Computed values

Task: estimate the DFT (PBEsol) result for Sc2SbTe (space group R-3m, no. 166).
Answer: formation energy from the elements -1.10 eV per atom

Q: What does DFT (PBEsol) give for In6GaAs7 (space group R3, no. 146)?
A: The formation energy from the elements is -0.21 eV per atom.